trigonal InGa2PBi2 (space group P3m1) by PET-MAD-S 1.6 (machine-learned potential) → c44 22.20 GPa, VRH Poisson's ratio 0.291, longitudinal sound velocity vl (polycrystalline) 3.352 km s⁻¹, transverse elastic wave velocity in the polycrystal 1.819 km s⁻¹, θD from elastic constants 194.6 K
tetragonal MoRu3Ge2 (molybdenum ruthenium germanide) (space group P4/mmm) by PET-OMAD-S (machine-learned potential) → c44 116.4 GPa, VRH Poisson's ratio 0.302, longitudinal sound velocity vl (polycrystalline) 6.021 km s⁻¹, transverse elastic wave velocity in the polycrystal 3.205 km s⁻¹, θD from elastic constants 445.5 K